Calculated properties

With HSE06 hybrid DFT, we obtain for a magnesium–zinc defect pair (Mg(Ga)–Zn(Ga)) in β-Ga2O3 (charge -1, spin 1/2, on the Ga site with 4 O at a mean 1.84 Å and the Ga site with 6 O at a mean 2.00 Å, about C1 symmetry, nucleus: Ga with 4 O at 1.83 to 1.87 Å, 3.36 Å from the atom with the most spin) (remark: the isotropic part lacks core polarization) a ⁶⁹Ga isotropic hyperfine coupling of -14.4 MHz and a Ga-69 dipolar hyperfine constant A_dip (A∥ = A_iso + 2A_dip) of 0.45 MHz.